amorphous In-Ga-O with In:Ga = 1:5, O atom (bonded to 1 In and 2 Ga at 1.84 to 2.04 Å), pristine structure from quench run 3
functional: DFT (r2SCAN)
remark: such values missed their lab check; a learned potential made the glass
¹⁷O NMR quadrupolar coupling parameter C_Q: 5.16 MHz
EFG asymmetry parameter η: 0.70